{"compound": "rutile SnO2", "space_group": "P42/mnm", "system": "N on O's site, neutral, 1 unpaired electron, averaged over directions", "method": "PBEsol (partly with r2SCAN force constants) + T-matrix and Boltzmann transport", "remark": "the same calculation in r2SCAN missed its lab check; leaves out scattering by the defect's spin or reorientation", "lattice thermal conductivity at 300 K (1e17 defects/cm³) [W/(m K)]": 38.4, "lattice thermal conductivity at 300 K (1e18 defects/cm³) [W/(m K)]": 38.4, "lattice thermal conductivity at 300 K (1e19 defects/cm³) [W/(m K)]": 38.2, "lattice thermal conductivity at 300 K (1e20 defects/cm³) [W/(m K)]": 36.7, "lattice thermal conductivity at 300 K (1e21 defects/cm³) [W/(m K)]": 28.1}
{"compound": "4H-CSi", "system": "Na on the Si site (Na_Si), 4H polytype, quasicubic silicon site, -3 charge state, defect density 1 × 10²⁰ cm⁻³, without phonon-electron scattering, orientational average", "method": "r2SCAN + T-matrix and Boltzmann transport", "remark": "this method missed its lab check on dopants that give free carriers", "lattice thermal conductivity at 300 K (with only the defect's mass change) [W/(m K)]": 418}
{"compound": "ZnInGaO4", "space_group": "R3m", "system": "Sc on In's site, ordered model, neutral, 1e20 defects/cm³, averaged over directions", "method": "r2SCAN + T-matrix and Boltzmann transport", "remark": "this method missed its lab check; the real, disordered material conducts heat much less well", "lattice thermal conductivity at 300 K (free paths limited by boundaries to 20 nm) [W/(m K)]": 5.52, "lattice thermal conductivity at 300 K (free paths limited by boundaries to 100 nm) [W/(m K)]": 9.79, "lattice thermal conductivity at 300 K (free paths limited by boundaries to 1000 nm) [W/(m K)]": 16.6}
{"compound": "zinc blende AsGa", "space_group": "F-43m, cubic", "system": "Na in an interstitial position (Na_i), 1×10²⁰ cm⁻³ of defects in the +1 charge state, neglecting phonon-carrier scattering", "method": "HSE06 (partly with r2SCAN force constants) + T-matrix and Boltzmann transport", "remark": "the same calculation in r2SCAN missed its lab check on dopants that give free carriers; the defect's scattering is probably a little low", "lattice thermal conductivity at 300 K (with only the defect's force-constant change, as if it had no mass) [W/(m K)]": 34.5}